Calculated properties

Formula, Space group, Method, Remark, Energy of mixing from NaLiNb2O6 and NaLiTa2O6 in the R3 structure [meV/atom]
Li1 Na1 Nb1 O6 Ta1, R3, rSCAN, doubtful: it includes the strain energy of another functional's geometry, 2.452